According to DFT (r2SCAN), Ni on Si's site at the Si core of the basal 30° Shockley partial in CSi in #186 (4H polytype, Burgers vector 1/3⟨1-100⟩, line along ⟨11-20⟩, glide plane (0001), core structure: glide set, with its core atoms paired along the line, one defect per 12.3 Å of line) (remark: this method missed its lab check in Si) has a segregation energy to the dislocation with E_F at VBM + 0.44 eV, sign chosen so that positive means attraction of 2.22 eV and a segregation energy to the dislocation with E_F at VBM + 2.44 eV, sign chosen so that positive means attraction of 1.23 eV.
According to RPBE, Cl at the Mo Σ3 (112) symmetric tilt GB with [1-10] tilt axis (bcc) (1 solute atom per 0.73 nm²) (remark: only its sign in r2SCAN was checked against measurements) has a Rice-Wang change in work of separation per solute atom, solute left in its as-cleaved position (negative if embrittling) of -4.71 eV.